DFT results

A Ga_Ge-Sb_Ge pair in Ge (at the measured lattice, charge 0, atom: Sb with 1 Ga at 2.61 Å and 3 Ge at 2.61 Å, part of the defect) was studied in PBEsol ΔSCF on r2SCAN geometries (remark: such values missed their lab check, which had only other elements; one k-point can split like atoms by about 0.3 eV), where its Sb 3d core-level binding energy shift relative to substitutional Sb on the Ge site in charge state +1 equals -0.42 eV.